Calculated properties

ωB97M-V//PBE0-D3(BJ) run on gas-phase reaction Rh(C5Me5)(cod) + H2 → RhH(cod) + C5Me5H, cod: 1,5-cyclooctadiene (remark: not checked against measurements) finished: 298 K reaction enthalpy = 218.3 kJ/mol, Gibbs free energy change of the reaction at 298 K and 1 bar = 194 kJ/mol, Gibbs free energy change of the reaction at 500 K and 1 bar = 177 kJ/mol, Gibbs free energy change of the reaction at 700 K and 1 bar = 161 kJ/mol